r2SCAN meta-GGA predicts that Sr2Au3Ga4Si2 (Cmmm) has an electrons per atom (filled shells, Si 3p) of 3.3 and a band centre from the Fermi level (filled shells, Si 3p) of -3.05 eV.
r2SCAN meta-GGA gives CuMgGeO4 (Imma) a magnetic moment of 0.14 μB per atom.
r2SCAN+rVV10 predicts that Y4BiAsTe2 (P2/m) has a quadrupole coupling size (As) of 7.84 MHz and a highest NQR line (As) of 4.34 MHz.
HSE06 hybrid DFT gives Rb2PbI2F2 (I4/mmm) a calculated least direct gap of 3.88 eV, a calculated band gap with spin-orbit coupling of 2.97 eV and a calculated least direct gap with spin-orbit coupling of 2.97 eV.
r2SCAN meta-GGA predicts that Ca2Ni4AlSi3 (P-4m2) has a unscreened plasma energy of free electrons of 4.69 eV, a least unscreened plasma energy over polarisations of 3.87 eV, a lowest plasmon of 16.22 eV, a plasmonic quality −ε1/ε2 at 633 nm of 0.50, a sunlight absorbed by an opaque piece of 34 % and a daylight through a 10 nm film of 38 %.
r2SCAN+rVV10 predicts that BaIn2As2 (P2/m) has a mean Bader charge (Ba) of 1.34 e, a mean Bader charge (In) of 0.53 e and a mean Bader charge (As) of -1.19 e.
r2SCAN + spin-orbit coupling predicts that Sc2WO6 (P42/mnm) has a valence spin splitting of 0.00 meV, a valence spin splitting coefficient α of 0.00 eV Å, a conduction spin splitting of 0.00 meV and a conduction spin splitting coefficient α of 0.00 eV Å.
r2SCAN+rVV10 shifted to the HSE06 gap predicts that Pb(BF4)Br (C2/m) has an onset of direct absorption at 1 per μm of 5.21 eV, a calculated onset above band gap of 0.50 eV, an onset of direct absorption at 10 per μm of 5.50 eV, a direct absorption at 589 nm of 0.00 per μm and an efficiency of an ideal solar cell 0.5 μm thick by direct absorption of 0.0 %.
r2SCAN meta-GGA gives ordered Hf1.5Ti0.5Zn (P4mm) a nearest neighbours (Ti–Zn) of 2.74 Å and a nearest neighbours (Hf–Zn) of 2.88 Å.
r2SCAN meta-GGA predicts that Zr6Rh5Cu (Immm) has a nearest neighbours (Zr–Rh) of 2.80 Å and a nearest neighbours (Zr–Cu) of 2.84 Å.
r2SCAN meta-GGA predicts that Ba2IrGa6 (P-3m1) has a nearest neighbours (Ir–Ga) of 2.50 Å and a nearest neighbours (Ba–Ga) of 3.40 Å.
HSE06 hybrid DFT predicts that NdPaSe4 (C2/m) (remark: 4f levels left out) has a calculated least direct gap of 1.93 eV, a calculated band gap with spin-orbit coupling of 1.58 eV and a calculated least direct gap with spin-orbit coupling of 1.74 eV.
r2SCAN meta-GGA predicts that Nb2MoCr (Imma) has a mean interband ε2 from 800 to 2500 nm of 44.
r2SCAN+U gives K2VBr2F4 (Fmmm) a formation energy of -2.59 eV per atom.
r2SCAN meta-GGA predicts that TaNb6Sn (Pm-3) has a permittivity at 633 nm (ε1) of -3.9 and a permittivity at 633 nm (ε2) of 27.
r2SCAN shifted to the HSE06 gap predicts that Cu6OF11 (P1) has a calculated onset above band gap of 0.13 eV, an onset of direct absorption at 10 per μm of 2.37 eV, a direct absorption at 589 nm of 0.00 per μm and an efficiency of an ideal solar cell 0.5 μm thick by direct absorption of 17.5 %.